Task: estimate the r²SCAN+rVV10 result for SiF4 adsorbate on non-crystalline SiO2 with an areal density of 4.1 Si-CH3 groups per nm² (associative (non-dissociative) adsorption at 0.69 nm⁻²) (remark: one small patch, and a learned potential made the glass).
Answer: net Bader charge on the adsorbate -0.03 e and vacuum level shift on adsorption 0.06 eV